CaSiO$_{3}$ in R-3, rhombohedral by HSE06 → calculated band gap 7.65 eV
TaPd2Ge3 in Pmc21 by r²SCAN → density 10.36 g/cm³, energy above competing phases 43 meV/atom, cohesive energy 4.98 eV/atom, states at Fermi level 0.33 per eV per atom
CuBiSb$_{2}$ in P-3, trigonal by r²SCAN+rVV10 → formation energy 0.03 eV/atom
MgPdBi$_{2}$ in Cmce, orthorhombic by r²SCAN+rVV10 → net magnetic moment 0.00 μB/atom
FeCoSi in Pnma by r²SCAN → net magnetic moment 1.14 μB/atom
V$_{2}$SiO$_{6}$ in C2/m, monoclinic by r²SCAN+U (remark: the magnetic order is undecided) → largest atomic moment 0.74 μB, magnetisation 0.22 T, lead of parallel spins over the best other order 0.0 meV per magnetic atom
Ni$_{2}$SiO$_{3}$(O$_{2}$) in P-6m2, hexagonal by r²SCAN+U → volume 9.3 Å³/atom
MoMnIr6 in P-6m2, double counting: fixed, bands: r2scan, kelvin: 600 by r²SCAN+DMFT at 600 K with a fixed double counting, paramagnetic → paramagnet's gap by DMFT 0.0 eV, lasting local moment by DMFT 1.98 μB, instantaneous local moment by DMFT 2.76 μB
Ta$_{5}$Mo$_{2}$C$_{5}$ (110) in I4/mmm, tetragonal by r²SCAN → surface energy 2.03 J/m2
ZnScO2 in P3m1 by r²SCAN → net magnetic moment 0.00 μB/atom
Cu2TiO4 in P2 by r²SCAN → largest atomic moment 0.60 μB, magnetisation 0.00 T, lead of parallel spins over the best other order -54 meV per magnetic atom
Co$_{2}$NiGe in F-43m, cubic by r²SCAN → formation energy -0.02 eV/atom